[DFT (PBE)] TiSi, (110) film, about 7 Å thick, with N for the outermost Si: theoretical band gap = 0.00 eV